Computed values

- ScAgCuGa (F-43m, cubic): HSE06 highest zone-centre vibration of the computed cell 233.7 cm⁻¹, Poisson's ratio (Hill average) 0.372